Ba3N4 [Immm] / a learned potential, which relaxed it where DFT didn't / V (MLIP-relaxed) 23.24 Å³ per atom / formation energy (MLIP relaxation, no DFT) -0.467 eV atom⁻¹ / ML-potential energy above competing phases at the potential's own optimised structure 38 meV/atom
B2P2O7F2 [P1] / r²SCAN / density 2.58 g/cc / E_coh 5.67 eV atom⁻¹
SrCaS4 [I422] / HSE06+D3 / mean atomic volume 21.4 Å³ per atom
orthorhombic Ta3N5 / r²SCAN / density 9.95 g/cc / E_coh 7.25 eV atom⁻¹ [measured: density = 9.85 g/cm³]
SnBi2Po2Te2 [R-3m] / derived from perturbation theory for the dielectric response (r²SCAN) / largest principal refractive index 6.72 / average transverse effective charge of bismuth 7.57 e
Ba7Be2O6Te3 [R-3m] / r²SCAN with independent particles and HSE06's gap, where absorption reaches 1 per μm (remark: by direct transitions alone, 0.18 eV above the indirect gap) / photon energy at which the absorption coefficient reaches 1 μm⁻¹ 3.47 eV
cubic FeS2, temperature: 300, carriers: holes, doping: 19 / r²SCAN's bands with HSE06's correction to the gap (with spin-orbit coupling) / calculated band gap including spin-orbit coupling 2.17 eV
RbGeBr3 [R3m] / a fit to the RPA's screening (on r²SCAN's bands) / range-separation parameter 1.08 Å⁻¹